crystal  symmetry  case  method  remark  result
SiO2 over Si3N4  -  Si atom (bonded to 1 O at 1.57 Å and 3 N at 1.67 to 1.89 Å; 2.5 Å from the defect's centre; 0.4 Å into the amorphous Si3N4 from the interface) at an O vacancy (charge +2; 1.4 Å into the amorphous SiO2 from the interface) in a stack  PBEsol ΔSCF on HSE06 geometries  atoms' shifts narrowly missed their lab check; one small model of the interface; the frozen core made Si's shifts 12% too large in test molecules  Si 2p binding energy shift relative to the average inside the defect-free amorphous Si3N4 1.80 eV; Si 2p initial-state shift with respect to the average binding energy in the interior of the amorphous Si3N4 without the defect 1.55 eV; screening contribution to the Si 2p binding-energy shift with respect to the average inside the a-Si3N4 without the defect 0.25 eV
gas-phase reaction Cd(NEt2)2 → Cd(NEt2) + NEt2  -  -  a collision-limit estimate on r2SCAN-D4//PBE0-D3(BJ)  not checked against measurements  log₁₀ of the upper-bound high-pressure-limit rate coefficient in s⁻¹ at 200 °C -2.3; log₁₀ of the upper-bound high-pressure-limit rate coefficient in s⁻¹ at 300 °C 1.7; log₁₀ of the upper-bound high-pressure-limit rate coefficient in s⁻¹ at 400 °C 4.4
epsilon-cobalt monosilicide  -  P_{Si}  GGA-PBEsol  not checked against measurements  lowest eigenvalue of the elastic dipole tensor (positive for lattice expansion) -2.6 eV; intermediate eigenvalue of the elastic dipole tensor (positive for lattice expansion) -0.5 eV; largest principal value of the elastic dipole tensor (positive for lattice expansion) -0.5 eV
bare W(110)  -  bis(cyclopentadienyl)dimethylhafnium adsorbed, 1.13 nm² cell  transition-state theory on optB88-vdW//r2SCAN+rVV10  not checked against measurements; the adsorbed molecule has a nearly broken bond  Arrhenius activation energy of molecular desorption at 250 °C 3.47 eV; log10 of the rate coefficient for molecular desorption in s⁻¹ at 150 °C -20.2; log10 of the rate coefficient for molecular desorption in s⁻¹ at 250 °C -12.2; log10 of the rate coefficient for molecular desorption in s⁻¹ at 350 °C -6.9; log10 of the rate coefficient for molecular desorption in s⁻¹ at 450 °C -3.0
Ir(MeCp)(chd) adsorbed on Ir(111) precovered with 5.0 O per nm²  -  1.61 nm² cell, chd: 1,3-cyclohexadiene  rev-vdW-DF2  this method missed its lab check on clean surfaces  adsorption energy (negative values indicate binding) -1.38 eV; coverage-induced change in adsorption energy from the clean surface (positive if weaker) -0.20 eV
amorphous indium gallium zinc oxide with an atomic ratio of In:Ga:Zn = 10:1:1  -  In atom (bonded to 5 O; 3.64 Å from the defect) at an O vacancy holding two H (charge +2; as one H on metal and a hydroxyl; the missing O was bonded to 3 In; nearest metals In at 1.8 Å, In at 2.3 Å, In at 2.3 Å, In at 3.2 Å and In at 3.6 Å)  LAK on r2SCAN geometries  such values missed their lab check, which had only other elements; a learned potential made the glass  ¹¹⁵In nuclear quadrupole coupling constant (C_Q) -229 MHz
periodic (111) heterostructure of alternating SrTiO3 and CaZrO3 perovskite layers  -  alternating layers 3 and 1 cation planes thick, mechanically free  GGA-PBEsol  not checked against measurements  formation energy relative to 0.75 perovskite SrTiO3 + 0.25 perovskite CaZrO3 91.9 meV per formula unit
wurtzite AlN  P63mc  Fe on Al's site, in its lowest form at each charge  r²SCAN  not checked against measurements  relaxation volume in charge state -1 with the Fermi level at the valence band maximum 4.6 Å^3; relaxation volume of the defect with charge -1, electron chemical potential at the CBM -2.1 Å^3; biaxial strain coefficient of the formation energy ((001) plane, tensile strain positive) in charge state -1, Fermi energy at the valence-band maximum -196 meV/%; formation energy strain slope, uniaxial tension ∥ [100], q = -1, E_F − E_VBM = 0 -70 meV/%
polar dissociation of an isolated V(O)H2 molecule by electron impact to isomerized VH2⁺ and O⁻  -  -  r2SCAN-D4//ωB97X-D3(BJ)  not checked against measurements  thermodynamic threshold energy at 0 K 12.09 eV
elementary step Al(C2H5)3Cl* → Al(C2H5)2Cl* + C2H5* on Al3Sc(111) with mixed Al/Sc termination  -  -  r2SCAN+rVV10//rev-vdW-DF2  this method puts whole depositions too far uphill  reaction energy for separately adsorbed reactants and products -0.84 eV
gas-phase dissociative electron attachment e⁻ + nBuOH → CH3CH2CH2CH2O⁻ + H  -  parent molecule: 1-butanol  B2GP-PLYP-D3(BJ)//ωB97X-D3(BJ)  not checked against measurements  thermodynamic threshold energy at 0 K 2.61 eV
gaseous Si(CH2Ph)F3  -  name: (benzyl)trifluorosilane  PBE0-D3(BJ)//ωB97X-D3(BJ)  not checked against measurements; the ion is at best metastable  vertical detachment energy of the anion 1.55 eV
the gas-phase dissociative ionization e⁻ + InCl(OiPr) → In(OiPr) + Cl⁺ + 2 e⁻  -  -  PBE0-D3(BJ)//ωB97X-D3(BJ)  not checked against measurements  thermodynamic threshold energy at 0 K 15.10 eV
F_O in amorphous Ga-Zn oxide (Ga:Zn = 1:5)  -  O site originally coordinated by two Zn at 1.88 and 1.90 Å and one Ga at 1.98 Å  HISS  a learned potential made the glass; not checked against measurements; one site in one model  reaction energy ΔE for V_O (charge 0) + ½F2 → filled site (charge +1) with E_F at the conduction band minimum (negative if favourable) -4.12 eV; reaction energy ΔE for V_O (charge +2) + ½F2 → filled site (charge +1) with E_F at the conduction band minimum (negative if favourable) -5.39 eV
step c-[CH2CH2CH2CHCHCH](ad) → chd(ad) + H(ad) on the (111) facet of Ni  -  chd: 1,3-cyclohexadiene  r2SCAN+rVV10//rev-vdW-DF2  the same calculation in rev-vdW-DF2 missed its lab check  forward barrier E_a,fwd, referenced to the adsorbed reactant 0.59 eV
polar Pca2₁ phase of ZrO2 with 6.25 cat.% Ce  -  (001) film, in-plane biaxial strain -2%, a single quasi-random Zr30Ce2O64 configuration  r2SCAN+rVV10  not checked against measurements  computed energy band gap (counting any defect levels) 2.46 eV